rhombohedral Ag-Au-Zn-Al compound AgAu4ZnAl2 [R-3m] was studied in DFT-r2SCAN, where its states at the Fermi level equals 0.22 per eV per atom. tetragonal Sc2MgInC (scandium magnesium indium carbide) [P4/mmm] was studied in DFT-r2SCAN, where its states at the Fermi level equals 0.50 per eV per atom.